DFT results

Q: What does r2SCAN+rVV10 give for KEuPSe4 (space group P21/m)?
A: The me* (DOS) is 1.3 m₀, the NC (300 K) is 3.6e+19 cm^-3, the ΔE to next CB (same spin) is 0.24 eV, the density of states effective mass of holes is 43 m₀, the NV (300 K) is 7e+21 cm^-3 and the energy separation to the next valence band of the same spin is 0.00 eV.